Computed values

According to scalar-relativistic CCSD(T), an isolated neutral S–W atom pair (lowest-lying state found, central collision (b = 0), energy in the centre-of-mass frame) (remark: not checked against measurements) has a distance of closest approach (at 1000 eV) of 0.580 Å.
According to scalar-relativistic CCSD(T), an isolated neutral Ge–Br atom pair (lowest-lying state found, central collision (b = 0), energy in the centre-of-mass frame) (remark: not checked against measurements) has a distance of closest approach (at 1 eV) of 1.761 Å, a distance of closest approach (at 3 eV) of 1.690 Å, a distance of closest approach (at 10 eV) of 1.537 Å, a distance of closest approach (at 30 eV) of 1.326 Å, a distance of closest approach (at 100 eV) of 1.051 Å and a distance of closest approach (at 300 eV) of 0.816 Å.
According to scalar-relativistic CCSD(T), an isolated neutral Sc–Ru atom pair (lowest-lying state found, central collision (b = 0), energy in the centre-of-mass frame) (remark: not checked against measurements; less sure, as one determinant describes the pair poorly) has a distance of closest approach (at 1 eV) of 1.539 Å and a distance of closest approach (at 3 eV) of 1.490 Å.
According to scalar-relativistic LDA, an isolated neutral Ge–Mo atom pair (lowest-lying state found, central collision (b = 0), energy in the centre-of-mass frame) (remark: not checked against measurements) has a distance of closest approach (at 1 eV) of 1.768 Å, a distance of closest approach (at 3 eV) of 1.698 Å, a distance of closest approach (at 10 eV) of 1.550 Å, a distance of closest approach (at 30 eV) of 1.350 Å, a distance of closest approach (at 100 eV) of 1.086 Å and a distance of closest approach (at 300 eV) of 0.843 Å.
According to scalar-relativistic PBE0, an isolated neutral C–Al atom pair (lowest-lying state found, central collision (b = 0), energy in the centre-of-mass frame) (remark: not checked against measurements) has a distance of closest approach (at 1000 eV) of 0.2804 Å and a distance of closest approach (at 3000 eV) of 0.1537 Å.
According to scalar-relativistic LDA, an isolated neutral He–Mg atom pair (lowest-lying state found, central collision (b = 0), energy in the centre-of-mass frame) (remark: not checked against measurements) has a distance of closest approach (at 1 eV) of 1.750 Å, a distance of closest approach (at 3 eV) of 1.339 Å, a distance of closest approach (at 10 eV) of 1.014 Å, a distance of closest approach (at 30 eV) of 0.762 Å, a distance of closest approach (at 100 eV) of 0.4926 Å and a distance of closest approach (at 300 eV) of 0.2861 Å.
According to scalar-relativistic ωB97M-V, an isolated neutral Ni–Lu atom pair (lowest-lying state found, central collision (b = 0), energy in the centre-of-mass frame) (remark: not checked against measurements) has a distance of closest approach (at 1000 eV) of 0.639 Å and a distance of closest approach (at 3000 eV) of 0.465 Å.
According to scalar-relativistic CCSD(T), an isolated neutral Ar–Rb atom pair (lowest-lying state found, central collision (b = 0), energy in the centre-of-mass frame) (remark: not checked against measurements) has a distance of closest approach (at 1000 eV) of 0.541 Å.
At the scalar-relativistic CCSD(T) level, an isolated neutral B–Mn atom pair (lowest-lying state found, central collision (b = 0), energy in the centre-of-mass frame) (remark: not checked against measurements) shows a distance of closest approach (at 3 eV) of 1.304 Å, a distance of closest approach (at 10 eV) of 1.103 Å, a distance of closest approach (at 100 eV) of 0.686 Å, a distance of closest approach (at 300 eV) of 0.4981 Å, a distance of closest approach (at 1000 eV) of 0.3114 Å and a distance of closest approach (at 3000 eV) of 0.1899 Å.
According to scalar-relativistic PBE0, an isolated pair of neutral S and Lu atoms (lowest electronic state found, head-on collision, by centre-of-mass energy) (remark: not checked against measurements) has a distance of closest approach (at 1 eV) of 1.711 Å, a distance of closest approach (at 3 eV) of 1.657 Å, a distance of closest approach (at 10 eV) of 1.523 Å, a distance of closest approach (at 30 eV) of 1.313 Å, a distance of closest approach (at 100 eV) of 1.042 Å and a distance of closest approach (at 300 eV) of 0.807 Å.
According to scalar-relativistic LDA, an isolated pair of neutral P and Ru atoms (lowest electronic state found, head-on collision, by centre-of-mass energy) (remark: not checked against measurements) has a distance of closest approach (at 1000 eV) of 0.533 Å and a distance of closest approach (at 3000 eV) of 0.3635 Å.
According to scalar-relativistic ωB97M-V, an isolated neutral S–Se atom pair (lowest-lying state found, central collision (b = 0), energy in the centre-of-mass frame) (remark: not checked against measurements) has a distance of closest approach (at 1 eV) of 1.607 Å, a distance of closest approach (at 3 eV) of 1.553 Å, a distance of closest approach (at 10 eV) of 1.431 Å, a distance of closest approach (at 30 eV) of 1.251 Å, a distance of closest approach (at 100 eV) of 0.991 Å and a distance of closest approach (at 300 eV) of 0.734 Å.
According to scalar-relativistic ωB97M-V, an isolated pair of neutral Lu and Tl atoms (lowest electronic state found, head-on collision, by centre-of-mass energy) (remark: not checked against measurements; lacks spin-orbit coupling, which matters here) has a distance of closest approach (at 1 eV) of 2.258 Å, a distance of closest approach (at 3 eV) of 2.107 Å, a distance of closest approach (at 10 eV) of 1.852 Å, a distance of closest approach (at 30 eV) of 1.576 Å and a distance of closest approach (at 100 eV) of 1.270 Å.
According to scalar-relativistic MP2, an isolated neutral Lu–Os atom pair (lowest-lying state found, central collision (b = 0), energy in the centre-of-mass frame) (remark: not checked against measurements; lacks spin-orbit coupling, which matters here; far from CCSD(T), as second order isn't enough) has a distance of closest approach (at 10 eV) of 1.546 Å.
At the scalar-relativistic MP2 level, an isolated neutral Sc–Re atom pair (lowest-lying state found, central collision (b = 0), energy in the centre-of-mass frame) (remark: not checked against measurements; lacks spin-orbit coupling, which matters here; far from CCSD(T), as second order isn't enough) shows a distance of closest approach (at 3 eV) of 1.546 Å, a distance of closest approach (at 10 eV) of 1.430 Å and a distance of closest approach (at 30 eV) of 1.269 Å.
At the scalar-relativistic CCSD(T) level, an isolated neutral S–Ar atom pair (lowest-lying state found, central collision (b = 0), energy in the centre-of-mass frame) (remark: not checked against measurements; less sure, as one determinant describes the pair poorly) shows a distance of closest approach (at 3000 eV) of 0.2779 Å.
According to scalar-relativistic MP2, an isolated pair of neutral Cu and Sr atoms (lowest electronic state found, head-on collision, by centre-of-mass energy) (remark: not checked against measurements) has a distance of closest approach (at 1 eV) of 1.988 Å, a distance of closest approach (at 3 eV) of 1.809 Å, a distance of closest approach (at 10 eV) of 1.545 Å, a distance of closest approach (at 300 eV) of 0.808 Å, a distance of closest approach (at 1000 eV) of 0.600 Å and a distance of closest approach (at 3000 eV) of 0.4171 Å.
At the scalar-relativistic PBE0 level, an isolated neutral Mg–Ir atom pair (lowest-lying state found, central collision (b = 0), energy in the centre-of-mass frame) (remark: not checked against measurements; lacks spin-orbit coupling, which matters here) shows a distance of closest approach (at 1 eV) of 1.859 Å, a distance of closest approach (at 3 eV) of 1.741 Å, a distance of closest approach (at 10 eV) of 1.530 Å, a distance of closest approach (at 30 eV) of 1.281 Å and a distance of closest approach (at 100 eV) of 1.013 Å.
According to scalar-relativistic CCSD(T), an isolated pair of neutral K and V atoms (lowest electronic state found, head-on collision, by centre-of-mass energy) (remark: not checked against measurements; less sure, as one determinant describes the pair poorly) has a distance of closest approach (at 1 eV) of 2.171 Å and a distance of closest approach (at 3 eV) of 1.858 Å.
At the scalar-relativistic Hartree-Fock level, an isolated pair of neutral P and Ar atoms (lowest electronic state found, head-on collision, by centre-of-mass energy) (remark: not checked against measurements) shows a distance of closest approach (at 1 eV) of 2.587 Å, a distance of closest approach (at 3 eV) of 2.155 Å, a distance of closest approach (at 10 eV) of 1.562 Å, a distance of closest approach (at 30 eV) of 1.257 Å, a distance of closest approach (at 100 eV) of 0.963 Å and a distance of closest approach (at 300 eV) of 0.672 Å.
At the scalar-relativistic MP2 level, an isolated neutral As–Xe atom pair (lowest-lying state found, central collision (b = 0), energy in the centre-of-mass frame) (remark: not checked against measurements) shows a distance of closest approach (at 1 eV) of 2.763 Å, a distance of closest approach (at 3 eV) of 2.227 Å, a distance of closest approach (at 10 eV) of 1.831 Å, a distance of closest approach (at 30 eV) of 1.525 Å, a distance of closest approach (at 100 eV) of 1.195 Å and a distance of closest approach (at 300 eV) of 0.922 Å.
At the scalar-relativistic CCSD(T) level, an isolated neutral Ga–Nb atom pair (lowest-lying state found, central collision (b = 0), energy in the centre-of-mass frame) (remark: not checked against measurements; less sure, as one determinant describes the pair poorly) shows a distance of closest approach (at 1 eV) of 1.953 Å, a distance of closest approach (at 3 eV) of 1.823 Å and a distance of closest approach (at 10 eV) of 1.604 Å.
At the scalar-relativistic r²SCAN level, an isolated neutral Al–Ge atom pair (lowest-lying state found, central collision (b = 0), energy in the centre-of-mass frame) (remark: not checked against measurements) shows a distance of closest approach (at 1000 eV) of 0.4675 Å and a distance of closest approach (at 3000 eV) of 0.3106 Å.
At the scalar-relativistic PBE0 level, an isolated neutral Mg–Hg atom pair (lowest-lying state found, central collision (b = 0), energy in the centre-of-mass frame) (remark: not checked against measurements) shows a distance of closest approach (at 1000 eV) of 0.560 Å and a distance of closest approach (at 3000 eV) of 0.3875 Å.